Computed values

hydroxylated monoclinic HfO2(-111), with 2.3 terminal OH and 2.3 bridging OH per nm², In atom (in C2H6In; bonded to 2 C, and to 2 O of the surface) of the adsorbed product of the step O-H* + InMe3 → O-InMe2* + CH4, coverage 0.76 per nm² by r2SCAN+rVV10 (remark: the product may have lower forms) -> shortest bond length In-C 2.15 Å, longest bond length In-C 2.16 Å, shortest bond length In-O (to the surface) 2.14 Å, longest bond length In-O (to the surface) 2.20 Å, height above the adsorbate-free surface's top heavy atom 1.2 Å